Simulation summary

r2SCAN gives a (11-20)-oriented surface of In3Al2P3Sb2 (R3m) (t_film = 8.4 Å) an electron affinity (EA) of 3.9 eV.
HISS+SOC predicts that a (010)-oriented surface of Te (P2_12_12_1) (t_film = 12.7 Å) has an electron affinity (EA) of 4.2 eV. In the lab, Te (P3121) shows an electron affinity of 4.6 eV.
PBEsol gives a (100)-oriented surface of Cd5S2Se3 (Imm2) (t_film = 8.5 Å) an electron affinity (EA) of 4.4 eV.
r2SCAN predicts that a (100)-oriented surface of LaAgOSe (P4/nmm) (t_film = 10.2 Å) has an electron affinity (EA) of 2.6 eV.
HSE06 gives a (100)-oriented surface of Tl2MnSiSe4 (I-42m) (t_film = 4.0 Å) (remark: not the ground state) an electron affinity (EA) of 4.7 eV.
BEEF-vdW gives a (001) film of NaSbS2 (≈11 Å thick, Na → Li substitution at the outermost Na sites) an electron affinity (EA) of 4.6 eV.
LDA gives the (010) surface of GeSi5 (P21/m) (7.7 Å film, hydrogen-capped) an electron affinity (EA) of 3.7 eV.
HSE06 gives a (110)-oriented surface of NaBa2RuO6 (Fm-3m) (t_film = 5.8 Å) an electron affinity (EA) of 4.2 eV.
HSE06 gives a (11-20)-oriented surface of Ca2Au2AsSb (P3m1) (t_film = 9.0 Å) an electron affinity (EA) of 3.0 eV.
r2SCAN gives a (010)-oriented surface of CoPTe (P2_1/c) (t_film = 11.5 Å) an electron affinity (EA) of 4.8 eV.
mBEEF gives a (11-20)-oriented surface of LiBaBi (P6_3/mmc) (t_film = 7.5 Å) an electron affinity (EA) of 3.2 eV.
BEEF-vdW gives a (11-20)-oriented surface of Ga4N3P (R3m) (t_film = 8.3 Å) an electron affinity (EA) of 4.6 eV.